First-principles data

crystal & system & method & remark & initial-state contribution to the Ga 1s binding energy shift from the average over Ga atoms in the defect-free film [eV] & ΔE$_{B}$(Ga 1s, initial state) with respect to the same site in the defect-free cell [eV] \\
\hline
amorphous InGaZnO$_{4}$ (a-InGaZnO$_{4}$) & Ga atom (bonded to 4 O; 3.92 Å from the defect) at an O vacancy holding two H (charge 0; as two H on metals; the missing O was bonded to 3 In and 1 Zn; nearest metals In at 2.1 Å, In at 2.3 Å, Zn at 2.3 Å, In at 2.4 Å and Zn at 2.9 Å) & DFT-r2SCAN & not checked against measurements; a learned potential made the glass; includes a lasting rearrangement of the glass; with the core hole its sign may differ & 0.00 & 0.02 \\